Simulation summary

amorphous InGaZnO4 (cooled at 3 K/ps), O atom (bonded to 2 In and 1 Ga; 3.88 Å from the defect) at an O vacancy (charge +2; the missing O was bonded to 2 Ga and 1 Zn; nearest metals Ga at 1.9 Å, Zn at 1.9 Å, Ga at 2.0 Å, Zn at 3.2 Å and Zn at 3.3 Å) | DFT-r2SCAN (remark: not checked against measurements; a learned potential made the glass; without the cell's charged background, about 0.2 eV higher per unit of positive charge; with the core hole its sign may differ) | initial-state O 1s core-level shift (CLS) from the mean O binding energy in the defect-free film -0.07 eV | initial-state O 1s core-level binding energy shift relative to the same atom in the defect-free structure 0.19 eV